low-density amorphous structure of InGaZnO4 at 5.53 grams per cubic centimetre, In atom (bonded to 5 O; 3.77 Å from the defect) at interstitial H (charge -1; as a hydroxyl; nearest metals Ga at 2.4 Å, In at 2.6 Å, In at 2.8 Å, Ga at 2.8 Å and In at 2.8 Å) | LAK on r2SCAN geometries (remark: such values missed their lab check, which had only other elements; a learned potential made the glass; the structure isn't a minimum in HSE06; metals trap two of the electrons, and in HSE06 such forms are almost never as stable as charge +1; includes a lasting rearrangement of the glass) | C_Q(¹¹⁵In) -292 MHz